Simulation summary

- dangling bond of O3≡Si• type near the SiO2/Si0.75Ge0.25(110) interface (Si0.75Ge0.25 strained to Si), 4.3 Å into the amorphous SiO2 from interface 2, total charge 0, reaction: Si-Cl + H2O → Si-OH + HCl: r2SCAN+rVV10 (remark: one path at one site in one model; an end point may not be fully relaxed; not checked against measurements) energy barrier from the initial state to the transition state 0.99 eV, activation energy for the reverse reaction, Ea,r 0.52 eV, reaction energy 0.47 eV
- clean rutile TiO2(110) surface, C atom (in C2H5; bonded to 2 H and C, and to Ti of the surface) of the adsorbed product of the step ZnEt2 → ZnEt* + Et*, coverage 0.87 × 10¹⁴ cm⁻²: r2SCAN ΔSCF on r2SCAN+rVV10 geometries (remark: its lab check passed, but had no case like this; the product may have lower forms) BE(C 1s) relative to E_vac of the surface prior to adsorption (single-line experimental calibration) 288.70 eV
- Cd_W defect in a free-standing 2H-WS2 monolayer: DFT-HSE06 (remark: such values missed their lab check) charge-state transition level (+1/0) referenced to the VBM 0.30 eV, charge-state transition level (+1/0) under the CBM 2.06 eV, vacuum-aligned ε(+1/0) -5.81 eV, charge-state transition level (0/-1) referenced to the VBM 1.31 eV, charge-state transition level (0/-1) under the CBM 1.05 eV, vacuum-aligned ε(0/-1) -4.80 eV
- bare Ru(0001), band of the symmetric Ru-N stretch of NH2 bonded to two Ru (2 modes per cell) at the reacting site after the step N2H4 → NH2* + NH2* (N2H4 dissociates at its N-N bond), 1.0 nm² cell: DFT-PBEsol (remark: such values missed their lab check in r2SCAN+rVV10; the product may have lower forms) intensity-weighted band center in the harmonic approximation 519 1/cm
- gold at the Σ9 (221)[1-10] symmetric tilt grain boundary in bcc molybdenum, one solute per 0.89 nm² of boundary area: DFT-r2SCAN (remark: this method missed its lab check) impurity segregation energy from substitutional solution in bulk molybdenum, energetically most favourable site (negative if bound) -1.52 eV
- Si diffusion along the Σ5(310)[001] STGB in fcc Ir: DFT-r2SCAN (remark: this method missed its lab check) activation energy for diffusion along [001] (including any defect formation energy) 2.02 eV, activation energy for diffusion along [1-30] (including any defect formation energy) 2.15 eV, activation energy in the easiest direction minus the bulk value -1.20 eV, Ea,gb(min) − Ea,bulk + ΔE_seg -2.11 eV
- amorphous InGaZnO_x (In/Ga/Zn molar ratio 5/1/6), H atom (neighbours Zn at 1.73 Å (which has 3 O), In at 1.81 Å (5 O); nearest O at 2.57 and 2.67 Å) at an O vacancy holding one H (charge -1; as H on metal; the missing O was bonded to 2 In and 2 Zn; nearest metals Zn at 2.0 Å, In at 2.0 Å, Zn at 2.2 Å, In at 2.4 Å and Zn at 3.1 Å): HSE06 on r2SCAN geometries (remark: such values missed their lab check, which had only other elements; a learned potential made the glass; it may ionize in a larger cell; metals trap two of the electrons, and in HSE06 such forms are almost never as stable as charge +1) ²H quadrupole coupling constant C_Q 0.067 MHz, quadrupolar asymmetry parameter ηQ 0.32
- O3 adsorbed on bare Cu(110), coverage 0.93 per nm², intact: rev-vdW-DF2 (remark: the same calculation in r2SCAN+rVV10 missed its lab check; at best metastable, as a reacted form is lower in r2SCAN+rVV10) adsorption energy, negative when adsorption is favourable -3.20 eV
- wurtzite GaN (P63mc), Be on Ga's site next to In on Ga's site, charge 0, spin 1/2, about C1 symmetry, nucleus: Ga with 4 N at 1.93 to 1.96 Å, 1.94 Å from the atom with the most spin: DFT-HSE06 nuclear quadrupole coupling constant (NQCC) of gallium-69 14.5 MHz, electric field gradient asymmetry parameter 0.20, Voronoi spin population of the atom -0.005 electrons, s-orbital spin population in the atom's PAW sphere -0.005 electrons, p-orbital spin population in the atom's PAW sphere -0.010 electrons, d-projected spin magnetization within the atom's PAW sphere 0.009 electrons
- periclase (magnesium oxide), B substitutional on Mg (B_Mg), total magnetic moment 1 μB for q = 0 and 0 μB for q = -1: DFT-HSE06 charge-state transition level (0/-1) referenced to the VBM 6.21 eV, charge-state transition level (0/-1) under the CBM 0.33 eV
- monoclinic HfO2 (P21/c), C on O's site next to Sc on Hf's site, charge +1, spin 1, on the O site with 3 Hf at a mean 2.08 Å, about C1 symmetry, nucleus: Sc with 6 O at 2.06 to 2.19 Å and 1 C at 2.31 Å, part of the defect, 2.31 Å from the atom with the most spin: PBEsol on HSE06 geometries (remark: the ground state is unsure) Voronoi spin population of the atom 0.111 electrons
- borophosphosilicate glass with three B and two P to 14 Si (modelled as Si28B6P4O75), reaction Si-O + CH3OH → Si-OCH3 + H-O of one molecule with one Si-O bond, mean over 3 typical bonds: rev-vdW-DF2 on r2SCAN+rVV10 geometries (remark: barely checked against measurements; the glass is a bond-switching model; probably about 0.2 eV too low, to judge by coupled cluster on molecules; at some sites a higher saddle may lie on the way) energy of the transition state with respect to the separated reactants (free molecule and glass) 1.73 eV, barrier height from the molecule's lowest-energy configuration adjacent to the bond 1.47 eV
- ZrO2(-111) (monoclinic, hydroxylated, bridging OH at 4.5 nm⁻²), F atom (bonded to C; one of 3 alike) of intact adsorbed CF3COOH, coverage 0.75 × 10¹⁴ cm⁻²: r2SCAN ΔSCF on r2SCAN+rVV10 geometries (remark: not checked against measurements; at best metastable, as a reacted form is lower; a bond of the surface opens) F 1s binding energy shift relative to F bonded to C in gas-phase CF3COOH -1.92 eV, initial-state contribution to the F 1s core-level shift relative to F bonded to C in gas-phase CF3COOH -0.58 eV, screening contribution to the F 1s binding energy shift with respect to F bound to C in gaseous CF3COOH -1.34 eV
- reaction AlH(CH3)2* → AlH(CH3)* + CH3* on Al/Sc-terminated Al3Sc(111) precovered with 5.2 I per nm², lateral cell area: 1.16 nm²: harmonic transition-state theory on r2SCAN+rVV10//rev-vdW-DF2 (remark: the same calculation in rev-vdW-DF2 missed its lab check on clean surfaces' barriers; an adsorbed state may be short-lived; only an estimate, as no saddle converged) log10 k_fwd (s⁻¹) at 200 °C 3.5, log10 k_fwd (s⁻¹) at 300 °C 5.0, log10 k_fwd (s⁻¹) at 400 °C 6.0
- theta-Al2O3 (C2/m), N on O's site next to a vacancy of Al, charge +3, spin 1/2, on the Al site with 4 O at a mean 1.77 Å and the O site with 3 Al at a mean 1.83 Å, about Cs symmetry, nucleus: O with 1 N at 1.32 Å and 1 Al at 1.89 Å, 1.32 Å from the atom with the most spin, mean of 2 alike: r2SCAN on HSE06 geometries (remark: in a test radical the isotropic part was over 25% off the all-electron value) isotropic hyperfine parameter a for ¹⁷O -33.5 MHz, ¹⁷O anisotropic hfi parameter (A∥ − a)/2 -32.3 MHz
- CH3(ads) → CH2(ads) + H(ads) on tetragonal MoSi2(110) (Mo/Si termination): rev-vdW-DF2 (remark: this method missed its lab check) barrier height from the adsorbed reactant to the transition state 0.48 eV
- near-interfacial V_O defect with one N atom added, a-SiO2 on a-InGaZnO4, 3.1 angstroms inside the InGaZnO4 (amorphous) from interface 2: DFT-HSE06 (remark: one site in one model; a metastable level; the glass itself may hold the carrier; this method missed its lab check) E(+1/0) − EV, with EV of amorphous InGaZnO4 1.74 eV, E(0/-1) − EV, with EV of amorphous InGaZnO4 1.86 eV
- hydroxylated (0001) surface of hexagonal La2O3 with 10.0 OH groups per nm², N atom (in C7H12NOZr; bonded to 2 C and Zr; accepting an H bond from O) of the adsorbed product of the step O-Zr(C5H5)(NMe2)2* + H2O → O-Zr(C5H5)(NMe2)(OH)* + HNMe2 (earlier: ZrCp(NMe2)3 binds at O-H and loses NMe2 as HNMe2), coverage 0.83 × 10¹⁴ cm⁻²: r2SCAN ΔSCF on r2SCAN+rVV10 geometries (remark: its lab check passed, but had no case like this; one of several forms of this termination; the surface is metastable, as it has a lower form; the product may have lower forms; a little less sure, as it converged slowly) BE(N 1s) relative to E_vac of the surface prior to adsorption (single-line experimental calibration) 400.91 eV
- Si-Cl bond cleavage in Si(SiH3)3-Cl (cluster model of halogen-etched Si) by aqueous OH⁻, microsolvated by 6 extra waters, 1 mol/L etchant, associative route, not the most favorable path found: LC-ωPBE-D3(BJ)/SMD//B3LYP-D4 (remark: this method missed its lab check; rough, as a constrained structure stands in for a saddle) Gibbs energy of activation at 25 °C taken as the largest increase from the reactants or any preceding minimum 32.5 kJ mol⁻¹
- 4H-silicon carbide, Os substitutional on Si (Os_Si), 4H polytype, charge -1, spin 1/2, on the hexagonal site of Si, about Cs symmetry, nucleus: Si with 4 C at 1.87 to 1.90 Å, 3.09 Å from the atom with the most spin: DFT-HSE06 Voronoi spin population of the atom 0.035 electrons, s-orbital spin population in the atom's PAW sphere 0.003 electrons, p-orbital spin population in the atom's PAW sphere 0.003 electrons, d-projected spin magnetization within the atom's PAW sphere 0.006 electrons
- cyclo-C(CHCH3)CHCHCHCH/CoSi2(110) (Co/Si termination): optB88-vdW//rev-vdW-DF2 (remark: the same calculation in rev-vdW-DF2 missed its lab check) surface binding energy of the adsorbate, Eb (negative if bound) -2.15 eV, formation energy referenced to gas-phase CH4 and H2 6.07 eV
- 5-atom Fe cluster on the Ta(110) surface, before reaction with the surface: RPBE (remark: the same calculation in r2SCAN+rVV10 missed its lab check) energy of the non-flat (heaped or upright) geometry referenced to the flat-lying geometry 1.03 eV
- cubic yttria (Ia-3, cubic), F substitutional on O (F_O), total magnetic moment 0 μB for q = +1 and 1 μB for q = 0: DFT-r2SCAN (remark: the host also self-traps holes; from an extrapolated curve; such barriers missed their lab check, and real ones can be far lower) Eb (Marcus), hole capture, q = 0 1.89 eV
- beta-Ga2O3 (C2/m), K on Ga's site, on the Ga site with 6 O neighbours at a mean 2.00 Å, net spin 1 μB at charge -1 and 0 μB at charge -2: DFT-HSE06 (remark: one charge is never the lowest (negative U); the carrier changes its orbital on the way; the host also self-traps holes; from an extrapolated curve; such barriers missed their lab check, and real ones can be far lower) classical barrier to hole trapping by the defect in charge state -2, from configuration-coordinate curves 0.08 eV
- Al(N(CH3)2)3 adsorbed on Al/Ni-terminated NiAl(110) precovered with 3.0 CH2CHCH2 per nm², 1.64 nm² cell: rev-vdW-DF2 (remark: the layer rearranges into a higher form than its reference, and a lower one may exist) total net Bader charge summed over the adsorbate atoms -0.29 e, Δφ on adsorption 0.13 eV, maximum harmonic vibrational wavenumber of the adsorbate 3037 1/cm
- added Ta atom in a-Si3N4, average of the lowest-energy sites of the cells: PBEsol on r2SCAN geometries (remark: not checked against measurements; a learned potential made the glass; the guest binds to a flaw of the glass in some cells; charge or spin leaves the guest in some cells; this method may prefer other sites) charge-state transition level (+1/0) referenced to the VBM 1.84 eV
- the reaction NH* → H* + N* on Pt(111): RPBE//rev-vdW-DF2 barrier height from the adsorbed reactant to the transition state 1.31 eV
- Ti5Si3 (P63/mcm), La on Si's site: DFT-r2SCAN La magnetic moment 0.03 μ_B, trace of the relaxation volume tensor 14.2 Å3, nearest La–Ti separation 2.52 angstrom, nearest La–Si separation 3.12 angstrom
- amorphous In-Ga mixed oxide with a molar In-to-Ga ratio of 1:2, O atom (bonded to 3 Ga; 2.95 Å from the defect) at interstitial H (charge -1; as a hydroxyl; nearest metals Ga at 2.3 Å, Ga at 2.5 Å, Ga at 2.5 Å, Ga at 2.6 Å and In at 3.0 Å): LAK on r2SCAN geometries (remark: such values missed their lab check; a learned potential made the glass; metals trap two of the electrons, and in HSE06 such forms are almost never as stable as charge +1; includes a lasting rearrangement of the glass) C_Q(¹⁷O) 3.32 MHz
- cubic aluminum (Fm-3m, cubic), Mn_Al + H_i defect complex, 108-site supercell, pair separation 1.70 Å, 4 common host neighbors, H coordinated by 5 Al: RPBE on rescaled r2SCAN geometries (remark: not checked against measurements; the functionals find different magnetic states; may not be converged with the k-mesh) binding energy Eb (positive values indicate an attractive interaction) 0.121 eV
- Zr–O bond cleavage by H3PO4 in the zirconium silicate cluster model Zr(OSiH3)2(OH)-OSiH3 in aqueous solution, 3 additional explicit water molecules, 1 M etchant, pathway in which the metal first binds the incoming group: ωB97M-V/SMD//B3LYP-D4 (remark: this method missed its lab check; in ωB97M-V/SMD it lies below a neighboring minimum, so is no barrier from that side; includes the metal's uptake of water; the metal may hold too few waters; forms with a further bridge, which can be much lower, were left out) ΔG(separated reactants → TS2) at 25 °C (H transfer) -49.2 kJ mol⁻¹
- monoclinic (P21/c) Hf0.5Zr0.5O2 with N on 3.12% of the anion sites and compensating vacancies on 1.56% of the O sites, clamped to the polar phase's (111) plane at -2% biaxial strain, in its own lowest orientation, one quasi-random Hf16Zr16O61N2 cell: DFT (LDA) (remark: not checked against measurements; the monoclinic phase is strongly distorted) average low-frequency dielectric constant at constant strain 21.7, clamped static ε⊥, with the long axis at approx. 55° and the twofold axis at approx. 55° to the film normal and the normal within its acute angle 20.9, orientationally averaged ε∞ 5.24, smallest principal component of the clamped static dielectric tensor 17.2, intermediate principal clamped static permittivity ε^S 21.3, largest eigenvalue of the static dielectric tensor at fixed strain 26.7